{"compound": "Au2 K6 S1 Se3", "space_group": "R3", "method": "r²SCAN+D3(BJ)-ATM", "remark": "doubtful: it includes the strain energy of another functional's geometry", "E_mix (ref. K₃AuSe₂ and K₃AuS₂, both R3̄c) [meV atom⁻¹]": 1.261}